Q: What does r²SCAN+rVV10 with HSE06 band edges give for MoTe<sub>2</sub>/W<sub>0.25</sub>Mo<sub>0.75</sub>Te<sub>2</sub> bilayer?
A: The conduction band step from W0.25Mo0.75Te2 to MoTe2 is -0.0678 eV.

Task: estimate the r²SCAN+rVV10 with HSE06 band edges result for WSe<sub>2</sub>/HfNCl bilayer.
Answer: conduction band step from HfNCl to WSe<sub>2</sub> 0.592 eV

Task: estimate the r²SCAN+rVV10 with HSE06 band edges result for MgI<sub>2</sub>/PtSeS bilayer.
Answer: conduction band step from PtSeS to MgI<sub>2</sub> 2.06 eV

Q: What does r²SCAN+rVV10 with HSE06 band edges give for BiBrTe/antimonene bilayer?
A: The conduction band step from antimonene to BiBrTe is -1.07 eV.